Task: estimate the r²SCAN result for SrGa2H2 [P-3m1].
Answer: shear modulus 46.7 GPa, Young's modulus 107 GPa, Poisson ratio 0.15, density 4.86 g/cm³, hydrostatic bulk modulus 47.9 GPa and universal anisotropy index 0.59